formula, system, functional, remark, result
"complex of an O vacancy with extra H and F near the SiO2/InGaZnO4 interface (both amorphous, model 2)", 1.7 Å into the amorphous SiO2 from interface 1, r2SCAN, one site in one model; not checked against measurements, binding energy (positive if bound) relative to a free H atom and a free F atom (charge 0 before and after) 9.32 eV; binding energy (positive if bound) relative to a free H atom and a free F atom (Fermi level at the CBM of amorphous InGaZnO4) 9.32 eV
O vacancy with added H and F near the interface of amorphous Al2O3 on amorphous InGaZnO4, 0.4 Å into the amorphous Al2O3 from interface 2, r2SCAN, one site in one model; includes a wider rearrangement of the stack; an unsure charge correction; a lower structure may be missing; not checked against measurements, binding energy (positive if bound) relative to a free H atom and a free F atom (charge +2 before and after) 8.24 eV; binding energy (positive if bound) relative to a free H atom and a free F atom (Fermi level at the VBM of amorphous InGaZnO4) 8.24 eV; binding energy (positive if bound) relative to a free H atom and a free F atom (Fermi level at mid-gap of amorphous InGaZnO4) 8.24 eV; binding energy (positive if bound) relative to a free H atom and a free F atom (Fermi level at the CBM of amorphous InGaZnO4) 8.24 eV
O vacancy with added H and F near the interface of amorphous Al2O3 on amorphous InGaZn4O7, 0.2 Å into the amorphous Al2O3 from interface 1, HISS, one site in one model; not checked against measurements, binding energy (positive if bound) relative to a free H atom and a free F atom (charge 0 before and after) 7.66 eV; binding energy (positive if bound) relative to a free H atom and a free F atom (Fermi level at the CBM of amorphous InGaZn4O7) 7.66 eV